First-principles data

We ran PBEsol+DMFT on tetragonal Ir₃Ni (No. 123) and found that its largest lasting moment of a d shell in the paramagnet is 0.145 μB, its largest instantaneous moment of a d shell is 1.060 μB and its mass enhancement of the quasiparticles is 1.188.